DFT results

Within DFT-HSE06, trigonal HgMgTe2 (space group P3m1, no. 156) is found to have a calculated band gap of 1.03 eV.